{"formula": "non-crystalline Al2O3 with 7.2 surface OH groups per square nanometer", "case": "reaction O-[C4H12NSi]* + Hf(NMe2)4 → O-Hf(NMe2)3* + [C4H12NSi]NMe2 (Hf(NMe2)4 = tetrakis(dimethylamido)hafnium) at a full inhibitor layer of bis(dimethylamino)dimethylsilane (bound by SiMe2(NMe2)2 + H* → SiC4H12N* + C2H7N; 1.8 per nm²), less one molecule per cell,, 1.11 nm² periodic slab model", "xc": "rev-vdW-DF2//r2SCAN+rVV10", "remark": "not checked against measurements; one patch of a glass that a learned potential made; the slab has a lower form", "reaction energy (from the separated reactants to the adsorbed products) [eV]": 0.14, "reaction energy (from the separated reactants to the separated products) [eV]": -0.03}
{"formula": "decomposition of adsorbed CHCHCHCCH to adsorbed CHCHCCH and adsorbed CH on Al-terminated θ-CuAl2(001)", "xc": "r2SCAN+rVV10//rev-vdW-DF2", "remark": "not checked against measurements", "reaction energy (each species adsorbed separately) [eV]": 0.20}
{"formula": "the reaction CH3OH* → CH2OH* + H* on Al/Rh-terminated RhAl(110)", "xc": "RPBE//rev-vdW-DF2", "remark": "not checked against measurements", "reaction energy (each species adsorbed separately) [eV]": 0.26}
{"formula": "surface step CH3N(C)CH2* + O* → CH3N(C)CH* + OH* on the (110) face of tungsten", "xc": "r2SCAN+rVV10//rev-vdW-DF2", "remark": "not checked against measurements", "reaction energy (each species adsorbed separately) [eV]": 0.78}
{"formula": "loss of one H atom from adsorbed CH2CHCHCH to the surface, forming CHCHCHCH* and H*, on Si-terminated TiSi2 (C54) (111)", "xc": "rev-vdW-DF2", "remark": "not checked against measurements; the surface itself rearranges", "reaction energy (each species adsorbed separately) [eV]": 0.13}
{"formula": "RhH(PF3)4(ads) → RhH(PF3)3(ads) + PF3(ads) on P-covered Rh(111), initial P coverage 5.1 atoms nm⁻²", "case": "periodic surface cell of 1.57 square nanometres", "xc": "rev-vdW-DF2", "remark": "this method puts whole depositions too far uphill; the surface itself rearranges", "reaction energy (each species adsorbed separately) [eV]": -1.63}
{"formula": "Co(CH3CH(CH2)NC(CH3)NCH(CH3)CH3)* → Co* + CH3CH(CH2)NC(CH3)NCH(CH3)CH3* on Co/Si-terminated CoSi(100)", "xc": "optB88-vdW//rev-vdW-DF2", "remark": "this method puts whole depositions too far uphill", "reaction energy (each species adsorbed separately) [eV]": 0.32}
{"formula": "CuO(Me-amd)* → Cu(Me-amd)* + O* on Cu(111)", "case": "Me-amd: N,N'-dimethylacetamidinate", "xc": "optB88-vdW//rev-vdW-DF2", "remark": "this method puts whole depositions too far uphill", "reaction energy (each species adsorbed separately) [eV]": 0.57}
{"formula": "reaction Ir(EtCp)* + H* → Ir* + EtCpH* on Ir(211)", "case": "EtCpH: 1-ethylcyclopentadiene", "xc": "optB88-vdW//rev-vdW-DF2", "remark": "this method puts whole depositions too far uphill", "reaction energy (each species adsorbed separately) [eV]": 0.28}
{"formula": "amorphous HfSiO4", "case": "reaction Hf-O + HCl → Hf-Cl + H-O of one molecule with one Hf-O bond, at one 2 Å bond picked for a low transition state, with the attacked Hf bonded to 6 O, and the leaving O to 1 Si and 1 Hf at an angle of 164° to the bond", "xc": "rev-vdW-DF2 on r2SCAN+rVV10 geometries", "remark": "the same calculation in r2SCAN+rVV10 missed its lab check on reaction energies; a learned potential made the glass; other bonds change too; the search is unsure in glasses with a metal; the molecule falls apart with no barrier; the attacked bond doesn't fully break", "reaction energy (from the free gas and the empty glass, negative if favourable) [eV]": -0.71}
{"formula": "loss of one H atom from adsorbed CH3NHC to the Ru(10-11) surface, leaving CH2NHC* and H*", "xc": "rev-vdW-DF2", "remark": "not checked against measurements", "reaction energy (each species adsorbed separately) [eV]": -0.04}
{"formula": "reaction cyclo[CH(SiI3)CHCHCHCH]* → (Cp)* + SiI3* on Si-terminated NiSi2(111)", "xc": "RPBE//rev-vdW-DF2", "remark": "not checked against measurements", "reaction energy (each species adsorbed separately) [eV]": -0.36}
{"formula": "the reaction Al(C2H5)3I* + TiI3* → Al(C2H5)2I* + Ti(C2H5)I3* on Al-terminated Al3Ti(110)", "xc": "RPBE//rev-vdW-DF2", "remark": "this method puts whole depositions too far uphill", "reaction energy (each species adsorbed separately) [eV]": -0.03}
{"formula": "reaction CH3NH2* → CH2NH2* + H* on Si-terminated ZrSi2(021) (axes c < a < b)", "xc": "r2SCAN+rVV10//rev-vdW-DF2", "remark": "not checked against measurements", "reaction energy (each species adsorbed separately) [eV]": -0.81}
{"formula": "the reaction CH2CCHCCH2* → CH2CCHCCH* + H* on Al/Ni-terminated NiAl(110)", "xc": "optB88-vdW//rev-vdW-DF2", "remark": "not checked against measurements", "reaction energy (each species adsorbed separately) [eV]": 0.41}
{"formula": "elementary step cyclo[CH(SiH2)CHCHCHCH]* → cyclo[CH(SiH)CHCHCHCH]* + H* over Si-terminated IrSi(011) (lattice parameters b < a < c)", "xc": "optB88-vdW//rev-vdW-DF2", "remark": "not checked against measurements", "reaction energy (each species adsorbed separately) [eV]": 0.01}